Calculated properties

Formula  System  Functional  Remark  Result
amorphous InGaO_x (In/Ga = 3/1)  O atom (bonded to 4 In; 3.57 Å from the defect) at interstitial H (charge -1; as a hydroxyl; nearest metals In at 2.5 Å, In at 2.5 Å, In at 2.6 Å, In at 2.8 Å and In at 3.2 Å)  HSE06 on r2SCAN geometries  such values missed their lab check; a learned potential made the glass; metals trap two of the electrons, and in HSE06 such forms are almost never as stable as charge +1; includes a lasting rearrangement of the glass  ¹⁷O quadrupolar coupling constant C_Q -1.15 MHz
amorphous phase of In-Ga-Zn-O with 3:2:1 cation stoichiometry  O atom (bonded to 3 In and 1 Zn; 2.88 Å from the defect) at interstitial H (charge +1; as a hydroxyl; nearest metals In at 2.5 Å, In at 2.5 Å, In at 2.6 Å, In at 3.1 Å and Ga at 3.3 Å)  LAK on r2SCAN geometries  such values missed their lab check; a learned potential made the glass  ¹⁷O quadrupolar coupling constant C_Q -1.19 MHz
amorphous GaZnO_x (Ga/Zn = 2/1)  O atom (neighbours Ga at 1.86 Å (which has 4 O), Ga at 2.03 Å (4 O), Zn at 2.03 Å (5 O), Zn at 2.07 Å (5 O); 3.77 Å from the defect) at an O vacancy with one H 3.6 Å away (charge -1; as H on metal; the missing O was bonded to 2 Ga and 1 Zn; the metals nearest to the vacant site are Ga at 1.5 Å, Ga at 1.6 Å, Zn at 2.1 Å, Ga at 3.2 Å and Ga at 3.2 Å)  LAK on r2SCAN geometries  such values missed their lab check; a learned potential made the glass; metals trap two of the electrons; includes a lasting rearrangement of the glass; the sign means little, as η is near 1  ¹⁷O quadrupolar coupling constant C_Q 2.61 MHz; EFG asymmetry parameter η 0.98
amorphous In-Ga oxide (In:Ga = 2:1)  O atom (bonded to 2 In and 2 Ga; to 1 In and 2 Ga without the defect; 2.73 Å from the defect) at interstitial H (charge -1; as a hydroxyl; nearest metals Ga at 2.5 Å, In at 2.5 Å, In at 2.9 Å, In at 2.9 Å and Ga at 2.9 Å)  LAK on r2SCAN geometries  such values missed their lab check; a learned potential made the glass; metals trap two of the electrons, and in HSE06 such forms are almost never as stable as charge +1; includes a lasting rearrangement of the glass  ¹⁷O quadrupolar coupling constant C_Q -1.89 MHz
amorphous phase of In-Ga-Zn-O with 1:4:1 cation stoichiometry  O atom (bonded to 1 In and 2 Ga; 3.09 Å from the defect) at an O vacancy (charge +2; the missing O was bonded to 3 Ga; nearest metals Ga at 1.7 Å, Ga at 2.3 Å, Ga at 2.3 Å, Ga at 3.4 Å and Ga at 3.6 Å)  r2SCAN  such values missed their lab check; a learned potential made the glass  ¹⁷O quadrupolar coupling constant C_Q 5.82 MHz; EFG asymmetry parameter η 0.41
amorphous In-Ga oxide (In:Ga = 1:5)  O atom (bonded to 3 Ga; 2.56 Å from the defect) at an O vacancy holding one H (charge -1; as H on metal; the missing O was bonded to 3 Ga; nearest metals Ga at 1.8 Å, Ga at 1.8 Å, Ga at 2.0 Å, Ga at 3.3 Å and Ga at 3.6 Å)  HSE06 on r2SCAN geometries  such values missed their lab check; a learned potential made the glass; metals trap two of the electrons, and in HSE06 such forms are almost never as stable as charge +1  ¹⁷O quadrupolar coupling constant C_Q 5.79 MHz
amorphous phase of In-Ga-Zn-O with 2:3:1 cation stoichiometry  O atom (bonded to 2 In and 2 Ga at 1.93 to 2.26 Å), quenched sample no. 5, free of defects  r2SCAN with semicore states  such values missed their lab check; a learned potential made the glass  ¹⁷O quadrupolar coupling constant C_Q 2.41 MHz
amorphous phase of In-Ga-Zn-O with 1:2:1 cation stoichiometry  O atom (bonded to 1 In, 2 Ga and 1 Zn; 2.83 Å from the defect) at interstitial H (charge -1; as H on metal; nearest metals Ga at 1.5 Å, Zn at 2.3 Å, Ga at 3.1 Å, Ga at 3.2 Å and Ga at 3.2 Å)  r2SCAN  such values missed their lab check; a learned potential made the glass; usually not the lowest form at this charge; the sign means little, as η is near 1  ¹⁷O quadrupolar coupling constant C_Q 1.41 MHz; EFG asymmetry parameter η 0.91